Compound; Space group; Theory; Result; measured
NpCa2O5; Cmcm, orthorhombic; r2SCAN; me* along a 1.8 m_0; -
Cd3AsI2Cl; Pm, monoclinic; r2SCAN+rVV10; "me*[010] 0.15 m_0; conduction-band effective mass at 2° from [10−1] 0.18 m_0; electron effective mass along [101] 0.21 m_0"; -
MnNaK2Br5; Cmc2_1, orthorhombic; r2SCAN+U+rVV10; "me* along a 1.8 m_0; electron effective mass along c 1.9 m_0; me*[010] 5.3 m_0"; -
CsUV3O11; P21/c; r2SCAN+rVV10; "me*[010] 1.2 m_0; electron effective mass along c 1.5 m_0"; -
NpIn2PbCl8; P2/m, monoclinic; r2SCAN+rVV10; "conduction-band effective mass at 18° from [101] 5.1 m_0; conduction-band effective mass at 4° from [10−1] 14 m_0"; -
Al4Sc2Sr6O15; C2, monoclinic; r2SCAN; "me* at 7° from the ab-plane normal 0.54 m_0; me*[010] 0.56 m_0; conduction-band effective mass at 7° from the a axis 0.59 m_0"; -
RuNaKCl6; P-31c, trigonal; r2SCAN+rVV10; "ab-plane effective electron mass 27 m_0; electron effective mass along c 38 m_0"; -
C6H10CuN8O6; P-1; r2SCAN+rVV10; "me* at 17° from b 22 m_0; me* at 13° from the ab-plane normal 39 m_0; electron effective mass at 15° from the normal to the bc plane 45 m_0"; -
LaCrO5H; P2_1/c, monoclinic; r2SCAN; "conduction-band effective mass at 2° from the a axis 2.4 m_0; me*[010] 3.5 m_0; me* at 2° from the ab-plane normal 11 m_0"; -
ThAgRbS3; Cmcm, orthorhombic; r2SCAN+rVV10; "me* along a 0.88 m_0; me*[010] 1.5 m_0; electron effective mass along c 3.4 m_0"; -
Re2CaBa2N6; C2/m, monoclinic; r2SCAN; "electron effective mass along c 0.60 m_0; me*[010] 1.1 m_0; effective electron mass along a* 28 m_0"; -
C14H12BBrN2O2; C2/m, monoclinic; r2SCAN+rVV10; me*[010] 7.7 m_0; -
RuIn3K3O8; R-3m, rhombohedral; r2SCAN; ab-plane effective electron mass 5.9 m_0; -
C; Immm, orthorhombic; r2SCAN+rVV10; "me*[010] 0.49 m_0; me* along a 1.5 m_0; electron effective mass along c 3.6 m_0"; "C (bilayer graphene): electron mass 0.035 m_e (in the basal plane, cyclotron effective mass, gated bilayer on oxidised silicon, carrier density 1.5e11 to 5e12 per cm2, Shubnikov-de Haas temperature dependence); C (diamond, Fd-3m): electron mass 0.386 m_e (single crystal, conductivity, time-resolved cyclotron resonance)"
C16H12B2Mn2O6; P2_1/c, monoclinic; r2SCAN+rVV10; "me*[010] 11 m_0; out-of-plane (⊥ ab) electron effective mass m* 12 m_0; me* along a 25 m_0"; -
NaC10NF14; P-1; r2SCAN+rVV10; "conduction-band effective mass at 8° from the a axis 0.79 m_0; me* at 20° from c 1.4 m_0; effective electron mass at 6° to the b* axis 1.8 m_0"; -
hexagonal InYO3; P6_3cm, hexagonal; r2SCAN; "ab-plane effective electron mass 0.40 m_0; electron effective mass along c 0.43 m_0"; -
Tl2Ag2HfTe4; C2/m; r2SCAN+rVV10; "me*[010] 0.15 m_0; me* at 11° from c 0.81 m_0; electron effective mass at 11° from the normal to the bc plane 1.7 m_0"; -
RbOH·H2O; P2_1/c, monoclinic; r2SCAN; "me*[010] 0.44 m_0; me* at 4° from c 0.46 m_0; electron effective mass at 4° from the normal to the bc plane 0.47 m_0"; -
UY2Li2S6; C2/m, monoclinic; r2SCAN; "me* along a 7.0 m_0; me*[010] 14 m_0"; -
Hf2ON2; P1, triclinic; r2SCAN; "me* at 19° from the ab-plane normal 0.62 m_0; conduction-band effective mass at 19° from [11−1] 0.66 m_0; conduction-band effective mass at 20° from the a axis 0.69 m_0"; -
Cs2ZrI5Br; I4mm; r2SCAN+rVV10; "ab-plane effective electron mass 0.88 m_0; electron effective mass along c 22 m_0"; -
In2CaTe4; I-4, tetragonal; r2SCAN+rVV10; "ab-plane effective electron mass 0.33 m_0; electron effective mass along c 1.5 m_0"; -
NbP4S10Cl5; P-1, triclinic; r2SCAN+rVV10; me* at 15° from c 45 m_0; -